Simulation summary

According to DFT (r2SCAN), a (110)-oriented surface of Ca2V2O7 (calcium pyrovanadate) (space group C2/m) (outermost layer 2 O, subsurface Ca, from the bulk band edges) has an IP of 7.19 eV.
According to r2SCAN with HSE06 band edges, an oxygen substitutional on selenium (OSe) in enargite-type copper selenophosphate (Wyckoff position 4b at (0.24, 0.66, 0.62), most favourable chemical potential limit for the defect) has a ΔH_f (E_F = E_VBM + E_g/2) of 0.97 eV.
According to r2SCAN with HSE06 band edges, a tungsten substitutional on vanadium (W_V) in Ba3(VO)2(PO4)4 (space group P-1) (remark: further charges may be stable) has a zero-phonon energy for hole capture at a centre of charge 0 of 2.19 eV, a structural relaxation energy after a defect of charge 0 captures a hole of 0.78 eV, a ⟨ħω⟩ (h⁺ capture, initial q = 0) of 100 meV, a lower limit of the Huang-Rhys parameter for hole capture at q = 0 of 7.8, a classical NMP hole-capture barrier (initial charge state 0) of 0.65 eV and an emission peak energy for radiative hole capture in charge state 0 of 1.42 eV.
According to DFT (r2SCAN), a neutral Pd vacancy in PdSn (space group Pnma) (Pd-rich) has a defect formation enthalpy ΔH_f of 1.46 eV.